DFT results

clean aluminum (111) surface, ordered monolayer of the phosphonic acid C12H11O3P (R-PO(OH)2 → RPO3H* + ½ H2, R = biphenyl-4-yl), 4.84 molecules per nm², 2 per cell
functional: r2SCAN+rVV10 on rev-vdW-DF2 geometries
remark: not checked against measurements
work function of the uncoated surface: 4.17 eV

clean iridium (111) surface, ordered monolayer of the thiol C6H6S (R-SH → RS* + ½ H2, R = phenyl), 4.49 molecules per nm², 2 per cell
functional: rev-vdW-DF2
remark: not checked against measurements
work function of the uncoated surface: 5.79 eV

clean silver (111) surface, ordered monolayer of the phosphonic acid C11H25O3P (R-PO(OH)2 → RPO3H* + ½ H2, R = undecyl), 4.63 molecules per nm², 1 per cell
functional: optB88-vdW on rev-vdW-DF2 geometries
remark: not checked against measurements; noisy by about 0.05 eV
work function of the uncoated surface: 4.80 eV

uncoated θ-TaN(0001) whose outermost layer is Ta, ordered monolayer of the amine C6H7N (R-NH2 → RNH2*, R = phenyl), 3.36 molecules per nm², 1 per cell
functional: r2SCAN+rVV10 on rev-vdW-DF2 geometries
remark: not checked against measurements
work function of the uncoated surface: 5.25 eV